First-principles data

PBEsol ΔSCF on r2SCAN geometries run on cubic scandium oxide in Ia3̄, cubic, hydrogen interstitial paired with oxygen-site fluorine, charge 0, atom: Sc with 1 H at 1.97 Å, 5 O at 2.05 to 2.20 Å and 1 F at 2.47 Å, 2.0 Å from the defect (remark: such values missed their lab check, which had only other elements) finished: scandium 2p core-electron binding energy minus its value at the same site in the defect-free lattice = -0.28 eV, Sc 2p core-level shift with respect to the site-averaged pristine bulk value = -0.30 eV